Computed values

monoclinic HfSbS4 in C2/m; r²SCAN+rVV10; calculated band gap 0.0 eV
hexagonal Ir3Ti(10-11) surface in P63/mmc, 9.6 Å thick layer; HISS; calculated band gap 0.0 eV
hexagonal Ga3Zn6Sr2(10-10) surface in P-62m, 20.0 Å thick layer; HSE06; calculated band gap 0.0 eV
ZrS2, (001)-oriented film, ca. 13 Å thick, outermost sulfur exchanged for oxygen; HSE06; calculated band gap 1.3 eV
hexagonal CdO(0001) surface in P63/mmc, 11.8 Å thick layer; HSE06; calculated band gap 1.5 eV [expt.: bulk CdO (Fm-3m): optical gap 2.1 eV (mostly optical values, may exceed electronic gap)]
orthorhombic SnHgAg2Se2Te2 in Fmm2; OFR2; calculated band gap 0.0 eV
Ti3Mo2, (0001) film, about 9 Å thick ({111} on the underlying cubic axes), with Nb for the outermost Ti; LDA; calculated band gap 0.0 eV
Mg3PdAu in Cmcm, (110) surface, 9.0 Å film; r²SCAN+rVV10; calculated band gap 0.0 eV
cubic Ag3Ga in Pm-3m; r2SCAN; calculated band gap 0.0 eV
MgV2Rh3 in P4/mmm; HSE12; calculated band gap 0.0 eV
orthorhombic In2Pd5Ge(100) surface in Pbam, 5.6 Å thick layer; rev-vdW-DF2; calculated band gap 0.0 eV
hexagonal Al3Ga2PtSc3(10-10) surface in P-62m, 11.5 Å thick layer; PBEsol; calculated band gap 0.0 eV
V7W2Mo2 in C2/m, (100) surface, 5.4 Å film; r2SCAN; calculated band gap 0.0 eV
monoclinic Pb4AsI5(100) surface in C2/m, 9.6 Å thick layer; LAK; calculated band gap 1.4 eV
wolframite-type TaScO4(110) surface, 11.0 Å thick layer; HSE06; calculated band gap 4.9 eV
NbWMo2 in F-43m; HSE06; calculated band gap 0.0 eV
Mg2Zn3Se2Te3 in R3m; PBEsol; calculated band gap 0.7 eV
tetragonal ordered Ta0.75Nb0.25Sn2 in P422; HSE06; calculated band gap 0.0 eV
orthorhombic Ni2Y7Se2 in Imm2; HISS; calculated band gap 0.0 eV
orthorhombic Al4CoTi in Amm2; HSE06; calculated band gap 0.0 eV
LiSrP in P-6m2, (11-20) surface, 8.5 Å film; HISS; calculated band gap 1.2 eV
Al5P2Sb3 in R3m, (11-20) surface, 6.2 Å film; rMS-RPBEl; calculated band gap 0.2 eV
ThTlAuSe3 in Cmcm; PBE0; calculated band gap 2.7 eV
RuIr4 in R-3m, (10-11) surface, 4.7 Å film; HSE06; calculated band gap 0.0 eV
Ti3N in R-3c, (10-10) surface, 4.4 Å film; HSE06; calculated band gap 0.0 eV
Ta2TiGe6, (001)-oriented film, approximately 14 Å in thickness, {0001}-oriented with respect to the parent hexagonal axes; BEEF-vdW; calculated band gap 0.0 eV
CuAu-type IrNb(101) surface, 11.4 Å thick layer; HSE06; calculated band gap 0.0 eV [expt.: bulk IrNb (phase not stated): band gap 0 eV (a metal, no gap)]
YRh2As2 in P4/nmm; PBEsol; calculated band gap 0.0 eV
trigonal HgCd3S2Te2 in P3m1; HSE06; calculated band gap 0.5 eV
trigonal Fe5Si in P-3m1; PBEsol; calculated band gap 0.0 eV
tetragonal PtRu in P4/mmm; HSE06; calculated band gap 0.0 eV
tetragonal GaRb4I5(100) surface in I4, 5.6 Å thick layer; HSE06; calculated band gap 3.6 eV